* Fe$_{2}$Pd$_{8}$Pt in C2/m: r2SCAN calculated band gap 0.00 eV
* Al$_{2}$B$_{2}$O$_{7}$V in R32: HSE06 calculated band gap 3.63 eV
* MgSbSn in P2$_{1}$/m: HSE06 calculated band gap 0.00 eV
* HoPm$_{3}$Rb$_{4}$S$_{8}$ in R-3m: HSE06 (remark: 4f levels left out) calculated band gap 3.11 eV
* GeNp$_{3}$S$_{8}$Tl$_{3}$ in R-3m: r²SCAN+rVV10 calculated band gap 0.27 eV
* SrPtO3 in P63mc: HSE06 calculated band gap 3.66 eV
* FRaSe in C2/m: HSE06 calculated band gap 2.76 eV
* Pt4B in R-3m: r2SCAN calculated band gap 0.00 eV